DFT results

SiMe4 adsorbed on amorphous InGaZnO4 with 6.9 OH per nm², coverage 0.86 per nm², intact / r2SCAN+rVV10 (remark: one small patch, and a learned potential made the glass; the surface is metastable, as it has a lower form) / shortest nonbonded distance from adsorbate C to surface H 2.33 Å
amorphous SiO₂ with 4.1 OH/nm², band of the Si-O stretch of OH bonded to Si (mixed with the motion of the slab's own bonds; the lower in wavenumber of 2 such; one mode per cell) at the reacting site before the step O-H* + SiCl4 → O-SiCl3* + HCl, 1.5 nm² cell / r2SCAN+rVV10 (remark: not checked against measurements; one small patch, and a learned potential made the glass; less sure, as it couples to atoms that were held) / infrared intensity (per cell, field normal to the surface) 10 km/mol